Computed values

SrSnHfZrO₆ in R3m; MACE-MPA-0 (machine-learned potential); E_form -3.0 eV/atom
Si₃C₂Ge in P3m1; DFT-PBEsol (remark: doubtful: it includes the strain energy of another functional's geometry); E_form 0.1 eV/atom
ZrTiS4 in P-4m2; WC (remark: doubtful: it includes the strain energy of another functional's geometry); E_form -1.2 eV/atom
Ca₂Cu₃O₅ in Immm; DFT-PBE; E_form -1.5 eV/atom
TaNbC₂ in Imma; DFT (r2SCAN); E_form -0.7 eV/atom
BeZn₃S₃Se in P3m1; DFT-PBEsol; E_form -0.8 eV/atom
Bi₄P₂Te₅Se in P3m1; PBE+D3(BJ); E_form -0.1 eV/atom
HfGe₂SiO₈ in P3m1; DFT-PBEsol; E_form -2.3 eV/atom
TiVO₄ in Pmn2₁; DFT-PBEsol; E_form -2.7 eV/atom
SiSn in Fm3̄m; DFT-PBE; E_form 0.4 eV/atom
BaCo₂AsPO₈ in R3; revPBE; E_form -1.6 eV/atom
Zn₅HgS₃Te₃ in P3m1; DFT (LDA); E_form -0.4 eV/atom